amorphous In-Ga oxide (In:Ga = 1:2), Ga atom (bonded to 4 O at 1.79 to 1.93 Å), defect-free, quenched sample 6
functional: LAK on r2SCAN geometries
remark: such values missed their lab check; a learned potential made the glass
⁷¹Ga NMR quadrupolar coupling parameter C_Q: 24.7 MHz

amorphous InGaZnO4 (cooled at 3 K/ps), Ga atom (bonded to 4 O at 1.81 to 1.93 Å), defect-free, quenched sample 6
functional: r2SCAN with semicore states
remark: such values missed their lab check; a learned potential made the glass
⁷¹Ga NMR quadrupolar coupling parameter C_Q: -24.2 MHz

amorphous indium gallium zinc oxide with an atomic ratio of In:Ga:Zn = 3:1:1, Ga atom (bonded to 4 O; to 5 O without the defect; 3.89 Å from the defect) at an O vacancy with one H 2.7 Å away (charge -1; as H on metal; the missing O was bonded to 2 In and 1 Ga; the metals nearest to the vacant site are In at 1.5 Å, Ga at 1.7 Å, In at 2.9 Å, Zn at 3.2 Å and In at 3.3 Å)
functional: LAK on r2SCAN geometries
remark: such values missed their lab check; a learned potential made the glass; metals trap two of the electrons, and in HSE06 such forms are almost never as stable as charge +1; includes a lasting rearrangement of the glass
⁷¹Ga NMR quadrupolar coupling parameter C_Q: -27.7 MHz

amorphous indium gallium zinc oxide with an atomic ratio of In:Ga:Zn = 2:3:1, Ga atom (bonded to 5 O; 2.38 Å from the defect) at interstitial H (charge +1; as a hydroxyl; nearest metals Ga at 2.4 Å, Ga at 2.5 Å, In at 2.7 Å, Ga at 2.9 Å and Ga at 3.0 Å)
functional: DFT-r2SCAN
remark: such values missed their lab check; a learned potential made the glass
⁷¹Ga NMR quadrupolar coupling parameter C_Q: -8.0 MHz
electric field gradient asymmetry parameter: 0.76